DFT results

We ran scalar-relativistic r²SCAN on a pair of neutral Ag and Ba atoms in vacuum (lowest electronic state found, relative to the separated-atom limit) (remark: not checked against measurements) and found that its pair interaction energy at an interatomic distance of 0.35 Å is 9487.4 eV, its pair interaction energy at an interatomic distance of 0.4 Å is 6612.8 eV, its pair interaction energy at an interatomic distance of 0.45 Å is 4776.5 eV, its pair interaction energy at an interatomic distance of 0.5 Å is 3524.9 eV, its pair interaction energy at an interatomic distance of 0.6 Å is 1973.9 eV and its pair interaction energy at an interatomic distance of 0.7 Å is 1151.2 eV.
When a pair of neutral H and Cu atoms in vacuum (lowest electronic state found, relative to the separated-atom limit) is calculated with scalar-relativistic MP2 (remark: not checked against measurements), the pair interaction energy at an interatomic distance of 1.2 Å is -2.170 eV.
When a pair of neutral Ar and Zr atoms in vacuum (lowest electronic state found, relative to the separated-atom limit) is calculated with scalar-relativistic LDA (remark: not checked against measurements), the pair interaction energy at an interatomic distance of 2 Å is 2.045 eV, the pair interaction energy at an interatomic distance of 2.2 Å is 0.675 eV, the pair interaction energy at an interatomic distance of 2.4 Å is 0.131 eV, the pair interaction energy at an interatomic distance of 2.6 Å is -0.068 eV, the pair interaction energy at an interatomic distance of 2.8 Å is -0.111 eV and the pair interaction energy at an interatomic distance of 3 Å is -0.098 eV.
We ran scalar-relativistic MP2 on a pair of neutral Sc and Rb atoms in vacuum (lowest electronic state found, relative to the separated-atom limit) (remark: not checked against measurements) and found that its pair interaction energy at an interatomic distance of 0.4 Å is 2661.0 eV, its pair interaction energy at an interatomic distance of 0.45 Å is 1876.6 eV, its pair interaction energy at an interatomic distance of 0.5 Å is 1367.1 eV, its pair interaction energy at an interatomic distance of 0.6 Å is 792.2 eV, its pair interaction energy at an interatomic distance of 0.7 Å is 495.8 eV and its pair interaction energy at an interatomic distance of 0.8 Å is 319.3 eV.
When a pair of neutral Hf and Pt atoms in vacuum (lowest electronic state found, relative to the separated-atom limit) is calculated with scalar-relativistic r²SCAN (remark: not checked against measurements), the pair interaction energy at an interatomic distance of 1 Å is 281.3 eV.
We ran scalar-relativistic MP2 on a pair of neutral Br and Re atoms in vacuum (lowest electronic state found, relative to the separated-atom limit) (remark: not checked against measurements; lacks spin-orbit coupling, which matters here) and found that its pair interaction energy at an interatomic distance of 1.8 Å is 3.032 eV and its pair interaction energy at an interatomic distance of 2 Å is -0.917 eV.
We ran scalar-relativistic CCSD(T) on a pair of neutral Fe and Pt atoms in vacuum (lowest electronic state found, relative to the separated-atom limit) (remark: not checked against measurements; lacks spin-orbit coupling, which matters here) and found that its pair interaction energy at an interatomic distance of 1 Å is 146.6 eV, its pair interaction energy at an interatomic distance of 1.1 Å is 89.27 eV, its pair interaction energy at an interatomic distance of 1.2 Å is 54.77 eV, its pair interaction energy at an interatomic distance of 1.3 Å is 33.72 eV, its pair interaction energy at an interatomic distance of 1.4 Å is 20.52 eV and its pair interaction energy at an interatomic distance of 1.5 Å is 11.74 eV.
We ran scalar-relativistic r²SCAN on a pair of neutral N and Pt atoms in vacuum (lowest electronic state found, relative to the separated-atom limit) (remark: not checked against measurements; lacks spin-orbit coupling, which matters here) and found that its pair interaction energy at an interatomic distance of 1.4 Å is -0.965 eV and its pair interaction energy at an interatomic distance of 1.5 Å is -3.099 eV.
When a pair of neutral Co and Pb atoms in vacuum (lowest electronic state found, relative to the separated-atom limit) is calculated with scalar-relativistic MP2 (remark: not checked against measurements), the pair interaction energy at an interatomic distance of 0.8 Å is 481.6 eV and the pair interaction energy at an interatomic distance of 0.9 Å is 297.5 eV.
When an isolated pair of neutral B and Na atoms (lowest electronic state found, relative to the separate atoms) is calculated with scalar-relativistic r²SCAN (remark: not checked against measurements), the pair interaction energy at an interatomic distance of 0.25 Å is 885.0 eV, the pair interaction energy at an interatomic distance of 0.3 Å is 627.1 eV, the pair interaction energy at an interatomic distance of 0.35 Å is 454.8 eV, the pair interaction energy at an interatomic distance of 0.4 Å is 331.6 eV, the pair interaction energy at an interatomic distance of 0.45 Å is 243.1 eV and the pair interaction energy at an interatomic distance of 0.5 Å is 179.6 eV.
When an isolated pair of neutral As and Sb atoms (lowest electronic state found, relative to the separate atoms) is calculated with scalar-relativistic Hartree-Fock (remark: not checked against measurements), the pair interaction energy at an interatomic distance of 1.3 Å is 53.99 eV, the pair interaction energy at an interatomic distance of 1.4 Å is 35.86 eV, the pair interaction energy at an interatomic distance of 1.5 Å is 23.51 eV, the pair interaction energy at an interatomic distance of 1.6 Å is 15.02 eV, the pair interaction energy at an interatomic distance of 1.8 Å is 5.321 eV and the pair interaction energy at an interatomic distance of 2 Å is 1.266 eV.
We ran scalar-relativistic Hartree-Fock on a pair of neutral O and Kr atoms in vacuum (lowest electronic state found, relative to the separated-atom limit) (remark: not checked against measurements) and found that its pair interaction energy at an interatomic distance of 0.15 Å is 9615.0 eV, its pair interaction energy at an interatomic distance of 0.2 Å is 5572.2 eV, its pair interaction energy at an interatomic distance of 0.25 Å is 3602.5 eV, its pair interaction energy at an interatomic distance of 0.3 Å is 2390.8 eV, its pair interaction energy at an interatomic distance of 0.35 Å is 1630.8 eV and its pair interaction energy at an interatomic distance of 0.4 Å is 1146.1 eV.
When a pair of neutral Ca and Co atoms in vacuum (lowest electronic state found, relative to the separated-atom limit) is calculated with scalar-relativistic Hartree-Fock (remark: not checked against measurements), the pair interaction energy at an interatomic distance of 1.8 Å is 6.103 eV and the pair interaction energy at an interatomic distance of 2 Å is 4.337 eV.
We ran scalar-relativistic Hartree-Fock on a pair of neutral He and Os atoms in vacuum (lowest electronic state found, relative to the separated-atom limit) (remark: not checked against measurements; lacks spin-orbit coupling, which matters here) and found that its pair interaction energy at an interatomic distance of 0.6 Å is 143.5 eV, its pair interaction energy at an interatomic distance of 0.7 Å is 84.24 eV, its pair interaction energy at an interatomic distance of 0.8 Å is 51.14 eV, its pair interaction energy at an interatomic distance of 0.9 Å is 31.62 eV, its pair interaction energy at an interatomic distance of 1 Å is 19.76 eV and its pair interaction energy at an interatomic distance of 1.1 Å is 12.52 eV.
When a single gas-phase pair of neutral Ga atoms (lowest electronic state found, relative to the separated-atom limit) is calculated with scalar-relativistic Hartree-Fock (remark: not checked against measurements), the pair interaction energy at an interatomic distance of 0.25 Å is 9832.8 eV, the pair interaction energy at an interatomic distance of 0.3 Å is 6471.6 eV, the pair interaction energy at an interatomic distance of 0.35 Å is 4301.4 eV, the pair interaction energy at an interatomic distance of 0.4 Å is 2917.7 eV, the pair interaction energy at an interatomic distance of 0.45 Å is 2059.7 eV and the pair interaction energy at an interatomic distance of 0.5 Å is 1509.3 eV.
When a pair of neutral Ba and La atoms in vacuum (lowest electronic state found, relative to the separated-atom limit) is calculated with scalar-relativistic ωB97M-V (remark: not checked against measurements), the pair interaction energy at an interatomic distance of 0.35 Å is 11019.3 eV, the pair interaction energy at an interatomic distance of 0.4 Å is 7591.5 eV, the pair interaction energy at an interatomic distance of 0.45 Å is 5409.7 eV, the pair interaction energy at an interatomic distance of 0.5 Å is 3834.1 eV, the pair interaction energy at an interatomic distance of 0.6 Å is 2094.4 eV and the pair interaction energy at an interatomic distance of 0.7 Å is 1271.4 eV.
When a pair of neutral He and Tc atoms in vacuum (lowest electronic state found, relative to the separated-atom limit) is calculated with scalar-relativistic r²SCAN (remark: not checked against measurements; r2SCAN's free Tc atom has a configuration that isn't the lowest in CCSD(T)), the pair interaction energy at an interatomic distance of 2 Å is 0.557 eV, the pair interaction energy at an interatomic distance of 2.2 Å is 0.333 eV, the pair interaction energy at an interatomic distance of 2.4 Å is 0.206 eV and the pair interaction energy at an interatomic distance of 2.6 Å is 0.129 eV.
When a pair of neutral Sn and Xe atoms in vacuum (lowest electronic state found, relative to the separated-atom limit) is calculated with scalar-relativistic MP2 (remark: not checked against measurements), the pair interaction energy at an interatomic distance of 1.4 Å is 66.59 eV, the pair interaction energy at an interatomic distance of 1.5 Å is 46.97 eV, the pair interaction energy at an interatomic distance of 1.6 Å is 33.28 eV, the pair interaction energy at an interatomic distance of 1.8 Å is 16.71 eV, the pair interaction energy at an interatomic distance of 2 Å is 8.299 eV and the pair interaction energy at an interatomic distance of 2.2 Å is 4.029 eV.
When a pair of neutral Ne and Pt atoms in vacuum (lowest electronic state found, relative to the separated-atom limit) is calculated with scalar-relativistic r²SCAN (remark: not checked against measurements; lacks spin-orbit coupling, which matters here), the pair interaction energy at an interatomic distance of 2.6 Å is 0.066 eV and the pair interaction energy at an interatomic distance of 2.8 Å is 0.023 eV.
We ran scalar-relativistic ωB97M-V on a pair of neutral Ca and La atoms in vacuum (lowest electronic state found, relative to the separated-atom limit) (remark: not checked against measurements) and found that its pair interaction energy at an interatomic distance of 1.2 Å is 82.15 eV, its pair interaction energy at an interatomic distance of 1.3 Å is 57.09 eV, its pair interaction energy at an interatomic distance of 1.4 Å is 40.53 eV, its pair interaction energy at an interatomic distance of 1.5 Å is 28.64 eV, its pair interaction energy at an interatomic distance of 1.6 Å is 20.27 eV and its pair interaction energy at an interatomic distance of 1.8 Å is 10.03 eV.
We ran scalar-relativistic r²SCAN on a pair of neutral Cl and Ca atoms in vacuum (lowest electronic state found, relative to the separated-atom limit) (remark: not checked against measurements) and found that its pair interaction energy at an interatomic distance of 0.45 Å is 1048.7 eV, its pair interaction energy at an interatomic distance of 0.5 Å is 792.0 eV, its pair interaction energy at an interatomic distance of 0.6 Å is 483.5 eV, its pair interaction energy at an interatomic distance of 0.7 Å is 316.0 eV, its pair interaction energy at an interatomic distance of 0.8 Å is 205.1 eV and its pair interaction energy at an interatomic distance of 0.9 Å is 130.3 eV.
When a pair of neutral La and Tl atoms in vacuum (lowest electronic state found, relative to the separated-atom limit) is calculated with scalar-relativistic MP2 (remark: not checked against measurements), the pair interaction energy at an interatomic distance of 1.1 Å is 239.9 eV.
We ran scalar-relativistic ωB97M-V on a pair of neutral Sc and Bi atoms in vacuum (lowest electronic state found, relative to the separated-atom limit) (remark: not checked against measurements) and found that its pair interaction energy at an interatomic distance of 0.7 Å is 777.5 eV, its pair interaction energy at an interatomic distance of 0.8 Å is 476.2 eV, its pair interaction energy at an interatomic distance of 0.9 Å is 304.9 eV and its pair interaction energy at an interatomic distance of 1 Å is 202.0 eV.
We ran scalar-relativistic LDA on a pair of neutral Mg and K atoms in vacuum (lowest electronic state found, relative to the separated-atom limit) (remark: not checked against measurements) and found that its pair interaction energy at an interatomic distance of 1.5 Å is 12.34 eV, its pair interaction energy at an interatomic distance of 1.6 Å is 9.124 eV, its pair interaction energy at an interatomic distance of 1.8 Å is 5.376 eV, its pair interaction energy at an interatomic distance of 2 Å is 3.406 eV, its pair interaction energy at an interatomic distance of 2.2 Å is 2.222 eV and its pair interaction energy at an interatomic distance of 2.4 Å is 1.324 eV.
When an isolated pair of neutral N and Br atoms (lowest electronic state found, relative to the separate atoms) is calculated with scalar-relativistic ωB97M-V (remark: not checked against measurements), the pair interaction energy at an interatomic distance of 1.5 Å is -0.927 eV and the pair interaction energy at an interatomic distance of 1.6 Å is -1.871 eV.
When a pair of neutral C and Y atoms in vacuum (lowest electronic state found, relative to the separated-atom limit) is calculated with scalar-relativistic PBE0 (remark: not checked against measurements), the pair interaction energy at an interatomic distance of 0.4 Å is 968.0 eV, the pair interaction energy at an interatomic distance of 0.45 Å is 701.0 eV, the pair interaction energy at an interatomic distance of 0.5 Å is 520.7 eV, the pair interaction energy at an interatomic distance of 0.6 Å is 304.2 eV, the pair interaction energy at an interatomic distance of 0.7 Å is 183.2 eV and the pair interaction energy at an interatomic distance of 0.8 Å is 109.2 eV.
We ran scalar-relativistic r²SCAN on a pair of neutral Ga and Hg atoms in vacuum (lowest electronic state found, relative to the separated-atom limit) (remark: not checked against measurements) and found that its pair interaction energy at an interatomic distance of 1.4 Å is 34.17 eV, its pair interaction energy at an interatomic distance of 1.5 Å is 21.92 eV, its pair interaction energy at an interatomic distance of 1.6 Å is 14.00 eV, its pair interaction energy at an interatomic distance of 1.8 Å is 5.508 eV, its pair interaction energy at an interatomic distance of 2 Å is 1.906 eV and its pair interaction energy at an interatomic distance of 2.2 Å is 0.410 eV.
We ran scalar-relativistic PBE0 on an isolated pair of neutral Mn and Ni atoms (lowest electronic state found, relative to the separate atoms) (remark: not checked against measurements) and found that its pair interaction energy at an interatomic distance of 0.6 Å is 581.7 eV, its pair interaction energy at an interatomic distance of 0.7 Å is 320.0 eV, its pair interaction energy at an interatomic distance of 0.8 Å is 186.0 eV, its pair interaction energy at an interatomic distance of 0.9 Å is 110.3 eV, its pair interaction energy at an interatomic distance of 1 Å is 65.64 eV and its pair interaction energy at an interatomic distance of 1.1 Å is 39.54 eV.
We ran scalar-relativistic r²SCAN on a pair of neutral F and Br atoms in vacuum (lowest electronic state found, relative to the separated-atom limit) (remark: not checked against measurements) and found that its pair interaction energy at an interatomic distance of 0.15 Å is 10464.9 eV, its pair interaction energy at an interatomic distance of 0.2 Å is 6061.0 eV, its pair interaction energy at an interatomic distance of 0.25 Å is 3887.2 eV, its pair interaction energy at an interatomic distance of 0.3 Å is 2561.5 eV, its pair interaction energy at an interatomic distance of 0.35 Å is 1740.1 eV and its pair interaction energy at an interatomic distance of 0.4 Å is 1218.7 eV.
When a pair of neutral Fe and As atoms in vacuum (lowest electronic state found, relative to the separated-atom limit) is calculated with scalar-relativistic MP2 (remark: not checked against measurements), the pair interaction energy at an interatomic distance of 1.6 Å is 4.717 eV, the pair interaction energy at an interatomic distance of 1.8 Å is 1.100 eV and the pair interaction energy at an interatomic distance of 2 Å is -0.314 eV.
We ran scalar-relativistic ωB97M-V on an isolated pair of neutral B and Ta atoms (lowest electronic state found, relative to the separate atoms) (remark: not checked against measurements) and found that its pair interaction energy at an interatomic distance of 0.15 Å is 10708.9 eV, its pair interaction energy at an interatomic distance of 0.2 Å is 5894.4 eV, its pair interaction energy at an interatomic distance of 0.25 Å is 3576.6 eV, its pair interaction energy at an interatomic distance of 0.3 Å is 2330.0 eV, its pair interaction energy at an interatomic distance of 0.35 Å is 1581.0 eV and its pair interaction energy at an interatomic distance of 0.4 Å is 1099.3 eV.
We ran scalar-relativistic PBE0 on a pair of neutral V and Pt atoms in vacuum (lowest electronic state found, relative to the separated-atom limit) (remark: not checked against measurements; lacks spin-orbit coupling, which matters here) and found that its pair interaction energy at an interatomic distance of 1.6 Å is 3.284 eV, its pair interaction energy at an interatomic distance of 1.8 Å is -1.543 eV and its pair interaction energy at an interatomic distance of 2 Å is -3.124 eV.